Computed values

We ran r2SCANh on francium indium selenide (FrInSe2) (space group No. 15) and found that its net magnetization is 0.00 μB per atom.
We ran r2SCAN+U on cobalt scandium fluoride (Co3Sc2F15) (space group No. 25) and found that its net magnetization is 0.00 μB per atom.
We ran DFT-r2SCAN on CrSbO4 (space group No. 109) and found that its net magnetization is 0.00 μB per atom.
We ran r2SCAN+rVV10 on sodium platinum selenide (Na2PtSe2) (space group No. 71) and found that its net magnetization is 0.00 μB per atom.